Computed values

tetragonal ordered YNi₂Ge₁.₅Si₀.₅ (space group #115), neutral Ni vacancy (site 1 of 3), 30-atom cell by HSE06 => electronic DOS in a window of about ±0.4 eV centered on the Fermi energy 0.385 states/eV per atom
hexagonal ordered In₀.₅Ga₀.₅S₀.₅Te₀.₅ (space group #187), neutral interstitial O atom, 32-atom cell by HISS+SOC => theoretical HOMO-LUMO energy gap ΔEHL 0.031 eV
tetragonal AgCu₂Al₂ (space group #127), neutral antisite Al on the Ag sublattice, 40-atom cell by r²SCAN => avg. 1NN radial relaxation around the defect (+ outward, − inward) -0.019 angstrom, maximum host-atom displacement Δr_max 0.078 angstrom
alpha-Ge₃N₄, Re atom occupying a Ge lattice site (site 2 of 2), 1 in 12 by GGA-PBEsol => theoretical HOMO-LUMO energy gap ΔEHL 0.105 eV
tetragonal TiPd₅Cu₂ (space group #139), (100) face, 7.9 Å film by GGA-PBEsol => electronic DOS in a window of about ±0.2 eV centered on the Fermi energy 0.320 states/eV per atom
rhombohedral BaSrRhGe (space group #160), neutral Ba vacancy, 28-atom cell by HISS => electronic DOS in a window of about ±0.4 eV centered on the Fermi energy 0.757 states/eV per atom
orthorhombic La₃Bi₇ (space group #65), (010) face, 13.1 Å film by HISS => theoretical bandgap 0.00 eV
trigonal Sr₃Ga₃Ge₂TaO₁₄ (space group #150), Al atom occupying a Ge lattice site, 1 in 4 by HSE06 => theoretical largest gap near EF 4.528 eV, theoretical HOMO-LUMO energy gap ΔEHL 0.841 eV, total spin moment ms of the cell 1 μB, largest on-site spin moment 0.646 μB